Computed values

Compound & Space group & System & Functional & Remark & Substitution energy [eV] \\
\hline
CaO4Se & Cmce, #64 & N_O center (site 1 of 3), 1 in 16 & HSE & - & 4.8 \\
Ca2Br3Cl & Pm & Ag substituting for Ca (next to 5 Br and 1 Cl), 1 in 8 & GGA-PBEsol & - & 6.1 \\
Sc4AsSe3 & I4/mmm & P substituting for As, 1 in 4 & r²SCAN & - & -0.3 \\
yttrium ruthenium iodide Y7RuI12 & R-3, #148 & Br_I center (site 1 of 2), 1 in 24 & PET-OMat-S (machine-learned potential) & - & -0.6 \\
1T-PtS2 & - & Ta_Pt center, 1 in 9 & LDA & doubtful: it includes the strain energy of another functional's geometry & -0.8 \\
CaRuRhC2 & I-4m2 & Pd substituting for Ru, 1 in 5 & TPSS & doubtful: it includes the strain energy of another functional's geometry & 0.5 \\
Cr3Si-type PtTi3 & - & Ta_Ti center, 1 in 24 & PET-OMAD-S (machine-learned potential) & - & 0.3 \\
S3Sc4Si & I4/mmm, #139 & Te_S center (site 1 of 2), 1 in 12 & r2SCAN+SOC & doubtful: it includes the strain energy of another functional's geometry & 2.3 \\
rhombohedral LaAlO3 & R-3c & B substituting for Al, 1 in 8 & r²SCAN & doubtful & 4.2 \\
calcium copper zinc antimonide Ca3Cu2Zn2Sb4 & P-3m1, #164 & Li_Zn center, 1 in 6 & GGA-PBEsol & - & -0.9 \\
Sc-Zr-Al compound Sc9ZrAl2 & P4/mmm, #123 & Sn_Al center, 1 in 4 & r2SCAN+D3(BJ)-ATM+SOC & - & -0.9 \\
Ge3Si5Sn8 & Pm, #6 & As_Sn center (site 2 of 8), 1 in 16 & r²SCAN & - & 0.1 \\
rubidium calcium cadmium fluoride Rb2CaCdF6 & Fm-3m, #225 & Al_Cd center, 1 in 4 & r2SCAN+D3(BJ)-ATM & - & -1.6 \\
Ir2Pt & Cmcm & Ni substituting for Pt, 1 in 12 & r2SCAN+rVV10 & doubtful: it includes the strain energy of another functional's geometry & -0.1 \\
B2 CuPd & - & Mo_Cu center, 1 in 16 & GGA-PBEsol & - & 0.0 \\
scandium sulfide Sc4S3 & Cmmm, #65 & Te_S center (site 1 of 2), 1 in 12 & PET-OMAD-S (machine-learned potential) & - & 2.3 \\